First-principles data

* non-crystalline Si$_3$N$_4$ with areal densities of 4.3 F and 4.3 NH per square nanometre, tricarbonyl(trimethylenemethane)ruthenium adsorbed, 1.16 nm² surface unit cell: r²SCAN+rVV10 (remark: one patch of a glass that a learned potential made; the slab has a lower form) change in the cell's dipole moment on adsorption (positive if its positive end points outward) -0.02 e Å, zero-point correction to the adsorption energy 0.02 eV, harmonic entropy of adsorption (250 °C, 1 bar) -175 J/(mol K)
* dried a-SiO$_2$ with strained, exposed Si sites and 1.4 free OH/nm², methylsilane adsorbed, 1.45 nm² surface unit cell: r²SCAN+rVV10 (remark: one patch of a glass that a learned potential made; the slab has a lower form) change in the cell's dipole moment on adsorption (positive if its positive end points outward) 0.12 e Å, zero-point correction to the adsorption energy 0.03 eV, harmonic entropy of adsorption (250 °C, 1 bar) -130 J/(mol K)
* a-Al$_2$O$_3$ with a surface OH coverage of 7.2 per nm², trichloro(propyl)silane adsorbed, 1.11 nm² surface unit cell: r²SCAN+rVV10 (remark: includes a surface proton's move; one patch of a glass that a learned potential made; the slab has a lower form) change in the cell's dipole moment on adsorption (positive if its positive end points outward) -0.22 e Å, zero-point correction to the adsorption energy 0.09 eV, harmonic entropy of adsorption (250 °C, 1 bar) -203 J/(mol K)
* bare Pt(111), bis(cyclopentadienyl)ruthenium adsorbed, 1.07 nm² cell: r²SCAN+rVV10 (remark: crowded by its periodic images; its electronic state is in doubt; the adsorbed molecule has a nearly broken bond) change in the cell's dipole moment on adsorption (positive if its positive end points outward) 1.10 e Å, change in work function on adsorption -1.87 eV, zero-point correction to the adsorption energy -0.03 eV, harmonic entropy of adsorption (250 °C, 1 bar) -194 J/(mol K)